Computed values

HSE12s run on W₂P₃(100) slab (C2/m), 10.4 Å thick layer (remark: doubtful: it includes the strain energy of another functional's geometry) finished: surface formation energy = 1.22 J/m2
SevenNet-0 (machine-learned potential) run on In6P3AsSb2 (Pm), Se substituting for P (site 2 of 3), 1 in 6 finished: substitutional energy = -0.66 eV